Calculated properties

Q: What does r2SCAN+rVV10 give for KSn2Sb2 [C2/m]?
A: The ΔHf is -0.26 eV/atom.

Task: estimate the r2SCAN+rVV10 result for Mn3PtO12H8 [P-1, no. 2].
Answer: magnetic moment 0.00 μB/atom

Task: estimate the r²SCAN result for NaCdInI4 [Pnma].
Answer: ΔHf -0.87 eV/atom

Task: estimate the HSE06 result for Al2InAs3 [Cmc21, no. 36].
Answer: theoretical minimum direct band gap 2.08 eV

Task: estimate the revTPSS result for Ru8TiSi7 [Pm-3m, no. 221].
Answer: mean atomic volume 12.5 Å3/atom

Q: What does a calculation of effective masses (r2SCAN on HSE06's structure, without spin-orbit coupling) give for kyawthuite (BiSbO4) [C2/c]?
A: The electron density-of-states effective mass is 1.46 m_e, the hole density-of-states effective mass is 3.88 m_e, the mean hole effective mass mh* is 2.17 m_e, the minimum CB to CB+1 separation ΔE_min around the CBM is 0.60 eV, the electron effective mass in the lightest direction is 0.45 m_e and the effective electron mass mn* in the direction of largest mass is 3.39 m_e.

Q: What does r²SCAN give for Sc5Pt9Si7 [P-6]?
A: The mean atomic volume is 15.9 Å3/atom.

Q: What does r²SCAN give for TaHf3NaC3Se2 [R3m, no. 160]?
A: The magnetic moment is 0.00 μB/atom.

Task: estimate the r2SCAN+rVV10 result for Ti7C4Bi3 [Immm].
Answer: calculated density 7.43 g/cm³, cohesion energy 5.91 eV/atom and density of states at the Fermi level 0.457 per eV per atom

Q: What does r²SCAN give for Hf2Sb [P63/mmc, no. 194] (remark: the magnetic order is undecided)?
A: The magnetic moment is 0.06 μB/atom.

Q: What does NEVPT2 give for MgTa2O6 [P321]?
A: The Ni²⁺ ³T_2 absorption band energy is 0.74 eV, the Ni²⁺ ³T_1(F) absorption band energy is 1.28 eV and the Ni(II) ³T1(P) d–d band energy is 2.99 eV.

Q: What does r²SCAN give for SnSc2Na2S6 [C2/m, no. 12]?
A: The calculated density is 3.05 g/cm³, the signed distance to the hull of all other phases (positive above) is 24 meV per atom and the cohesion energy is 4.41 eV/atom.

Task: estimate the r²SCAN result for the (012) surface of TiW3 [Immm].
Answer: surface formation energy 3.51 J/m^2

Q: What does r²SCAN give for Ca3Ag2Al7 [R-3m]?
A: The magnetic moment is 0.00 μB/atom.

Task: estimate the r2SCAN+rVV10 result for SnGe5 (1 -2 0) [P-1, no. 2] (remark: may be polar).
Answer: surface formation energy 1.18 J/m^2

Task: estimate the HSE06 result for Ge3TeSe2 [P3m1, no. 156].
Answer: theoretical band-gap energy 0.70 eV

Task: estimate the r²SCAN result for Al33Co14Ti12 [R3m, no. 160].
Answer: ΔHf -0.48 eV/atom

Task: estimate the r²SCAN result for TlYTeSe [R3m].
Answer: mean atomic volume 32.0 Å3/atom

Q: What does r2SCAN, against HSE06's band edges give for Ne(i) in wurtzite-derived BeSiN2?
A: The donor CTL below the CB minimum is 5.01 eV and the ionisation energy of the defect's deepest level with respect to the closer band edge is 1.49 eV.

Q: What does HSE06 give for ordered In2Se2.5S0.5 [Imm2, no. 44]?
A: The theoretical band-gap energy is 0.76 eV.

Q: What does r²SCAN give for MnCr8 [I4/mmm, no. 139] (face: (0 0 1))?
A: The weighted surface energy of the Wulff shape is 2.35 J/m^2, the flatness of the Wulff construction is 1, the degree of elongation of the equilibrium particle shape is 1, the formation energy of a 5-nanometer particle is 0.262 eV/atom and the proportion of the equilibrium crystal habit covered by {001} faces is 10 %.

Q: What does r2SCAN+rVV10 give for GaB4As5 (0 0 1) [C2, no. 5]?
A: The surface formation energy is 1.27 J/m^2.

Q: What does HSE06 give for HfMgLu2O6 [R-3, no. 148]?
A: The theoretical band-gap energy is 6.18 eV.

Q: What does r²SCAN give for ReWTaC2N [Amm2, no. 38]?
A: The calculated density is 15.71 g/cm³, the signed distance to the hull of all other phases (positive above) is 106 meV per atom, the cohesion energy is 7.67 eV/atom and the density of states at the Fermi level is 0.30 per eV per atom.